Simulation summary

## Zn4SeS3 (P-43m), O_Se, atomically ordered alloy
hybrid DFT (HSE06) results
only stable charge state q: 0.00 e

## BiSbTe3 (P2/m), O_Te, ordered alloy, site 2n, 1 × Sb + 2 × Bi at ⟨d⟩ = 3.04 Å
r²SCAN+rVV10 with HSE06 band edges results
remark: a lower state may be missing; this method missed its lab check
only stable charge state q: 0.00 e